compound, space group, theory, remark, result
HfZrRu2As2, P-4m2, SCAN+rVV10, -, ΔHf -0.68 eV atom⁻¹
Al4NSb3, I-42m, LDA, without LO-TO splitting, maximum zone-center phonon frequency (no LO-TO splitting) 578 cm-1
In5Al3Sb8, Cm, r2SCAN, -, min. optical phonon freq. at Γ (imag. as negative) 31.57 cm-1
AlNbPt2, P4/mmm, r2SCAN, -, volumetric mass density 13.91 g cm⁻³; mean distance to the closest neighbouring atom 2.674 Å; a-axis lattice constant 2.874 Å; c 7.373 Å; Al-site bond length averaged over the 12 nearest neighbours 2.696 Å